Within r²SCAN ΔSCF on r²SCAN+rVV10 geometries, a surface O atom (bonded to H and Hf, and to Al of the adsorbate; 0.4 Å above the adsorbate-free surface's top heavy atom) beside intact adsorbed AlHMe2 on hydroxylated monoclinic HfO$_{2}$ (-111) facet with 2.3 terminal OH and 2.3 μ-OH groups per nm² (coverage 0.76 × 10¹⁴ cm⁻²) (remark: its lab check passed, but had no case like this; a bond of the surface opens) is found to have an O 1s core ionization energy (relative to the vacuum level of the surface with no adsorbate, calibrated using one experimental peak) of 537.14 eV, an E$_{B}$(O 1s) − E$_{B}$(substrate O 1s) of 1.94 eV, a ΔBE_initial(O 1s) vs. substrate peak of 0.56 eV and a final-state contribution to the O 1s core-level shift relative to the substrate peak of 1.38 eV.
Within PBEsol ΔSCF on r²SCAN+rVV10 geometries, a surface O atom (bonded to 3 Al; 2.4 Å below the adsorbate-free surface's top heavy atom) beside reacted aniline (turned into C6H8N (with H from the slab, with no bond to the surface)) on hydroxylated (0001)-oriented α-Al$_{2}$O$_{3}$ slab with 5.1 singly coordinated and 5.1 bridging OH groups per nm² (coverage 0.73 × 10¹⁴ cm⁻²) (remark: other products may be lower) is found to have an O 1s core ionization energy (relative to the vacuum level of the surface with no adsorbate, calibrated using one experimental peak) of 535.95 eV and an E$_{B}$(O 1s) − E$_{B}$(substrate O 1s) of -0.56 eV.